Formula	Symmetry	Functional	Remark	Result
rhombohedral ScBiAl2O6	R3	DFT (LDA)	-	directionally averaged hole effective mass (harmonic mean) 1.452 m_e; mixing energy relative to BiAlO3 and ScAlO3 in the R3c structure 41.75 meV atom⁻¹
hexagonal ordered Li3As0.5Sb0.5	P-6m2	DFT-PBEsol	-	directionally averaged hole effective mass (harmonic mean) 0.408 m_e; polycrystalline shear modulus in the Voigt-Reuss-Hill approximation 26.93 GPa; modulus of elasticity (Hill average) 63.34 GPa; C11 80.83 GPa; C12 19.23 GPa
tetragonal RbGaO2	I-42d	N12	-	directionally averaged hole effective mass (harmonic mean) 3.674 m_e
monoclinic Na2AcYTe2S2	P2/m	DFT-r2SCAN	doubtful	directionally averaged hole effective mass (harmonic mean) 0.586 m_e